DFT results

We ran r²SCAN on Sr8Pt2Au (space group C2/m) and found that its free-carrier plasma frequency is 2.06 eV, its root-mean-square Fermi velocity is 3.17 ×10⁵ m/s, its interconnect figure of merit ρλ is 40.7 ×10⁻¹⁶ Ω m², its lowest plasma frequency ω_p is 1.98 eV, its maximum plasma energy ħω_p is 2.20 eV and its ρλ product along the best axis is 40.1 ×10⁻¹⁶ Ω m².